Computed values

- slab model of the monoclinic Hf0.5Zr0.5O2 (-111) surface (P21/c, free-standing, 6 cation layers), Hf and Zr in alternate planes, with 2 H2O taken up on each face, doped with 2 Gd for Hf and 1 O vacancy per 44 Å² cell, dopants in the second cation layer at the face with the higher vacuum level before doping: r²SCAN+rVV10 (remark: not checked against measurements) average effective coordination number of Gd 7.0, average bond length d_avg at the Gd site 2.328 Å, average q_Bader(Gd) 2.12 e, Gd–Gd NN distance 3.69 Å, d_min(Gd–V_O) 3.47 Å, mean bond-vector change far from the dopant atoms 0.06 Å